gaseous GaCl(OSiH3) (name: chloro(siloxo)gallium) was studied in ωB97M-V//ωB97X-D3(BJ) (remark: not checked against measurements), where its adiabatic electron affinity (EA_a) equals 3.05 eV. Within PBE0-D3(BJ)//ωB97X-D3(BJ), gaseous SnH3(NHMe) (name: trihydrido(methylamido)tin) (remark: not checked against measurements; the ion is at best metastable) is found to have an adiabatic electron affinity (EA_a) of -0.21 eV and a vertical electron detachment energy of the anion of 1.07 eV. Within CCSD(T)//ωB97X-D3(BJ), gaseous Se(NH2)2 (name: diamidoselenium) (remark: not checked against measurements; the ion is at best metastable; a dipole-bound anion wouldn't show in this basis) is found to have an adiabatic electron affinity (EA_a) of -0.23 eV. gaseous BCl2(OiPr) (name: dichloro(isopropoxy)borane) was studied in PBE0-D3(BJ)//ωB97X-D3(BJ) (remark: not checked against measurements; the ion is at best metastable; a dipole-bound anion wouldn't show in this basis), where its adiabatic electron affinity (EA_a) equals -0.22 eV.